S_C with added H near the interface of SiO2 on the 4H polytype of SiC, (11-20) face, Δz = 2.2 Å into 4H-SiC from interface 1 / DFT-HSE06 (remark: one site in one model; a metastable level; this method missed its lab check) / E_t − E_v (0/-1), 4H-SiC 2.63 eV